Calculated properties

r²SCAN predicts that an Ag3GaPd4(100) slab in I4/mmm, tetragonal (film 10.4 angstroms in thickness) has a surface energy γ of 1.24 J m-2.
HSE predicts that Ni7Pt3 in Pmm2, orthorhombic has a computed VBM–CBM gap of 0.00 eV.